First-principles data

alpha-anhydrous magnesium sulfate by r²SCAN -> distance between the nearest sulfur and oxygen atoms 1.46 angstrom, distance between the nearest magnesium and oxygen atoms 2.01 angstrom